Computed values

Cs2CuAuCl6 in I4/mmm was studied in MACE-MPA-0 (machine-learned potential), where its shear modulus (Hill average) equals 6.62 GPa, its Young's modulus (Hill average) equals 17.07 GPa, its elastic constant C11 equals 24.32 GPa, its elastic constant C12 equals 13.04 GPa, its elastic constant C13 equals 4.06 GPa and its elastic constant C33 equals 31.35 GPa.

NaInSnTe4 in I-4 was studied in MACE-MPA-0 (machine-learned potential) (remark: without LO-TO splitting), where its top optical phonon equals 176 cm-1.

Within TM, BaAuBiSe3 in P21/m (remark: doubtful: it includes the strain energy of another functional's geometry) is found to have an energy of formation of -0.86 eV/atom.

Within PET-OMat-S+D3(BJ) (machine-learned potential), C18H10Te4 in P-1 (remark: without LO-TO splitting) is found to have a top optical phonon of 3156 cm-1.